Computed values

## Br8KPuSn2 (space group P2/m, monoclinic)
r2SCAN+rVV10 results
atomic volume: 35.6 Å³ per atom